Calculations on W<sub>2</sub>GaCuO<sub>8</sub> in P2, monoclinic with HSE03 yield a computed lowest direct bandgap of 1.279 eV.